- BaScAgSe3 (Cmcm): DD-RSH-CAM calculated band-gap energy 2.17 eV
- MgCd3Te4 (#156), -1% [1-100] uniaxial strain: HSE calculated band-gap energy 1.80 eV
- HfRuPdGa (#119): PBEsol+DMFT maximum dynamically screened moment of a d shell in the paramagnetic state 0.027 μ_B, largest unscreened (instantaneous) d-shell local moment 1.448 μ_B, quasiparticle mass enhancement 1.060
- Mg2Zn2S3Te (#38), at 3 GPa: r²SCAN (remark: without LO-TO splitting) highest-frequency Γ mode without LO–TO splitting 413 cm-1
- Ru4ZrGe3 (Im-3m): HSEsol atomic volume 13.9 Å³/atom
- YNiSiN (#129): GGA-PBEsol compression modulus 164 GPa
- Mg3Ru2Ag (#123): r2SCAN+rVV10 density of electronic states g(E) within roughly 0.2 eV on either side of the Fermi level 0.399 states/eV per atom, DOS spin polarization near EF -11.52 %, highest spin moment of any atom 0.968 μ_B
- Lu2Se3 (#164): HSE calculated band-gap energy 2.72 eV
- Ni3PdIn8 (#221): MS-PBEl heat of formation -0.23 eV per atom
- HfNi2P2 (#164): GGA-PBEsol atomic volume 13.9 Å³/atom
- Ti6PdAg (Pm-3): PET-OMAD-S (machine-learned potential) atomic volume 15.9 Å³/atom
- Li2BaCdSb2 (C2/m): MS0 (remark: doubtful: it relaxed to a cell whose proportions differ from the given one's by over 8%) atomic volume 26.2 Å³/atom
- Sc2CoIn (#123), biaxial ε∥ = -0.5%, (100) plane: GGA-PBEsol lowest optical phonon frequency at Γ (imaginary shown as negative) 104.5 cm-1
- ZnInAlS4 (#82): r²SCAN (remark: doubtful) hole eff. mass (directional harmonic avg.) 0.576 m0
- BeCd3Te4 (I-42m): TPSSh atomic volume 31.8 Å³/atom
- K3NbO4 (#44), keeping the Tl3NbO4 lattice: SCAN+rVV10 calculated Eg^dir 3.324 eV